{"formula": "O6Sm3Tb", "sg": "R-3, #148", "xc": "DFT-r2SCAN", "volume [Å³/atom]": 16}
{"formula": "IrO6Ra2Zn", "sg": "Fm-3m, #225", "xc": "DFT-r2SCAN", "largest spin moment within a sphere [μB]": 1.10}